Simulation summary

tetragonal Ho$_2$Re$_3$Si$_5$ [P4/mnc]
functional: r2SCAN
nearest neighbours (Re–Si): 2.46 Å
nearest neighbours (Ho–Si): 2.83 Å

hexagonal PrNHCl [P6$_3$mc]
functional: r2SCAN
nearest neighbours (N–H): 1.03 Å
nearest neighbours (Pr–N): 2.40 Å
nearest neighbours (H–Cl): 2.79 Å